DFT results

[r²SCAN] amorphous InGaZnO4 (cooled at 3 K/ps), Ga atom (bonded to 5 O; 3.17 Å from the defect) at an O vacancy holding one H (charge +1; as H on metal; the missing O was bonded to 3 In and 1 Zn; nearest metals In at 2.1 Å, In at 2.1 Å, In at 2.5 Å, Zn at 2.7 Å and Ga at 3.1 Å) (remark: such values missed their lab check; a learned potential made the glass): ⁷¹Ga QCC (C_Q) = -16.1 MHz, quadrupolar asymmetry parameter η_Q = 0.72
[r²SCAN] amorphous phase of In-Ga-Zn-O with 1:1:2 cation stoichiometry, Ga atom (bonded to 5 O at 1.89 to 2.08 Å), defect-free, quenched sample 2 (remark: such values missed their lab check; a learned potential made the glass): ⁷¹Ga QCC (C_Q) = -11.1 MHz, quadrupolar asymmetry parameter η_Q = 0.73
[r2SCAN with semicore states] amorphous gallium zinc oxide with an atomic Ga:Zn ratio of 1:2, Ga atom (bonded to 4 O at 1.83 to 1.88 Å) (the 2nd highest in coupling of 3 such), defect-free, quenched sample 2 (remark: such values missed their lab check; a learned potential made the glass; the sign means little, as η is near 1): ⁷¹Ga QCC (C_Q) = 14.3 MHz
[r²SCAN] amorphous indium gallium oxide with an atomic In:Ga ratio of 1:5, Ga atom (bonded to 4 O; 3.86 Å from the defect) at an O vacancy holding two H (charge +2; as one H on metal and a hydroxyl; the missing O was bonded to 1 In and 3 Ga; nearest metals Ga at 1.9 Å, Ga at 2.2 Å, Ga at 2.3 Å, In at 2.5 Å and Ga at 3.6 Å) (remark: such values missed their lab check; a learned potential made the glass): ⁷¹Ga QCC (C_Q) = 28.5 MHz, quadrupolar asymmetry parameter η_Q = 0.17
[r²SCAN] amorphous In-Ga-Zn oxide (In:Ga:Zn = 1:2:1), Ga atom (bonded to 4 O; 2.74 Å from the defect) at an O vacancy (charge +2; the missing O was bonded to 1 In, 1 Ga and 1 Zn; nearest metals Zn at 2.1 Å, Ga at 2.7 Å, In at 2.9 Å, Zn at 3.4 Å and Ga at 3.5 Å) (remark: such values missed their lab check; a learned potential made the glass; includes a lasting rearrangement of the glass): ⁷¹Ga QCC (C_Q) = 26.8 MHz, quadrupolar asymmetry parameter η_Q = 0.28
[HSE06 on r2SCAN geometries] amorphous phase of In-Ga-Zn-O with 1:3:6 cation stoichiometry, Ga atom (bonded to 5 O; 2.33 Å from the defect) at interstitial H (charge +1; as a hydroxyl; nearest metals Ga at 2.3 Å, Zn at 2.5 Å, In at 2.6 Å, In at 2.9 Å and Ga at 2.9 Å) (remark: such values missed their lab check; a learned potential made the glass): ⁷¹Ga QCC (C_Q) = 15.0 MHz
[r²SCAN] amorphous-phase Ga2O3, Ga atom (bonded to 5 O; to 6 O without the defect; 3.34 Å from the defect) at interstitial H (charge +1; as a hydroxyl; nearest metals Ga at 2.4 Å, Ga at 2.5 Å, Ga at 2.8 Å, Ga at 3.3 Å and Ga at 3.3 Å) (remark: such values missed their lab check; a learned potential made the glass; includes a lasting rearrangement of the glass): ⁷¹Ga QCC (C_Q) = 20.4 MHz, quadrupolar asymmetry parameter η_Q = 0.70
[r²SCAN] amorphous phase of In-Ga-Zn-O with 2:3:1 cation stoichiometry, Ga atom (bonded to 5 O and 1 H; to 5 O without the defect; 2.10 Å from the defect) at an O vacancy holding one H (charge -1; as H on metal; the missing O was bonded to 1 In, 2 Ga and 1 Zn; nearest metals Zn at 1.5 Å, Ga at 1.8 Å, Ga at 2.1 Å, Zn at 2.6 Å and In at 3.6 Å) (remark: such values missed their lab check; a learned potential made the glass; metals trap two of the electrons, and in HSE06 such forms are almost never as stable as charge +1): ⁷¹Ga QCC (C_Q) = 21.0 MHz, quadrupolar asymmetry parameter η_Q = 0.39
[r²SCAN] amorphous Ga-Zn oxide (Ga:Zn = 5:1), Ga atom (bonded to 4 O; 3.23 Å from the defect) at an O vacancy (charge 0; the missing O was bonded to 2 Ga and 2 Zn; nearest metals Zn at 1.6 Å, Ga at 1.6 Å, Zn at 2.2 Å, Ga at 2.3 Å and Ga at 3.2 Å) (remark: such values missed their lab check; a learned potential made the glass): ⁷¹Ga QCC (C_Q) = 11.1 MHz, quadrupolar asymmetry parameter η_Q = 0.33
[r2SCAN with semicore states] amorphous In-Ga-Zn oxide (In:Ga:Zn = 2:2:1), Ga atom (bonded to 4 O at 1.87 to 1.90 Å), defect-free, quenched sample 2 (remark: such values missed their lab check; a learned potential made the glass): ⁷¹Ga QCC (C_Q) = -18.6 MHz
[r²SCAN] amorphous phase of In-Ga-Zn-O with 2:1:1 cation stoichiometry, Ga atom (bonded to 4 O at 1.82 to 1.86 Å), defect-free, quenched sample 5 (remark: such values missed their lab check; a learned potential made the glass): ⁷¹Ga QCC (C_Q) = 18.9 MHz, quadrupolar asymmetry parameter η_Q = 0.75
[r²SCAN] amorphous gallium zinc oxide with an atomic Ga:Zn ratio of 1:5, Ga atom (bonded to 4 O; 3.68 Å from the defect) at interstitial H (charge -1; as H on metal; nearest metals Zn at 1.7 Å, Zn at 1.8 Å, Zn at 2.6 Å, Zn at 3.3 Å and Zn at 3.3 Å) (remark: such values missed their lab check; a learned potential made the glass; usually not the lowest form at this charge; the sign means little, as η is near 1): ⁷¹Ga QCC (C_Q) = -15.1 MHz, quadrupolar asymmetry parameter η_Q = 0.94
[r²SCAN] amorphous gallium zinc oxide with an atomic Ga:Zn ratio of 1:1, Ga atom (bonded to 4 O; 3.06 Å from the defect) at an O vacancy (charge +2; the missing O was bonded to 2 Ga and 2 Zn; nearest metals Ga at 2.5 Å, Zn at 2.6 Å, Zn at 3.0 Å, Ga at 3.1 Å and Zn at 3.1 Å) (remark: such values missed their lab check; a learned potential made the glass): ⁷¹Ga QCC (C_Q) = -24.2 MHz, quadrupolar asymmetry parameter η_Q = 0.15
[LAK on r2SCAN geometries] amorphous phase of In-Ga-Zn-O with 3:2:1 cation stoichiometry, Ga atom (with a share of the trapped electrons; neighbours O at 1.87, 1.91 and 1.93 Å; nearest metal In at 2.68 Å; 1.56 Å from the defect) at an O vacancy holding one H (charge -1; as H on metal; the missing O was bonded to 3 In and 1 Ga; nearest metals Ga at 1.6 Å, In at 1.7 Å, In at 2.3 Å, In at 2.5 Å and Ga at 3.7 Å) (remark: such values missed their lab check; a learned potential made the glass; it may ionize in a larger cell; metals trap two of the electrons, and in HSE06 such forms are almost never as stable as charge +1): ⁷¹Ga QCC (C_Q) = -21.5 MHz, quadrupolar asymmetry parameter η_Q = 0.30
[r²SCAN] amorphous In-Ga-Zn oxide (In:Ga:Zn = 2:1:2), Ga atom (bonded to 4 O; 3.62 Å from the defect) at an O vacancy (charge 0; the missing O was bonded to 1 In and 3 Zn; nearest metals Zn at 1.5 Å, Zn at 1.6 Å, In at 2.0 Å, Zn at 3.1 Å and Ga at 3.6 Å) (remark: such values missed their lab check; a learned potential made the glass): ⁷¹Ga QCC (C_Q) = -11.5 MHz, quadrupolar asymmetry parameter η_Q = 0.54
[LAK on r2SCAN geometries] amorphous phase of In-Ga-Zn-O with 1:1:4 cation stoichiometry, Ga atom (bonded to 4 O; 3.26 Å from the defect) at interstitial H (charge -1; as H on metal; nearest metals In at 1.8 Å, Ga at 2.4 Å, Zn at 2.6 Å, Zn at 2.7 Å and Ga at 3.3 Å) (remark: such values missed their lab check; a learned potential made the glass; usually not the lowest form at this charge): ⁷¹Ga QCC (C_Q) = 13.7 MHz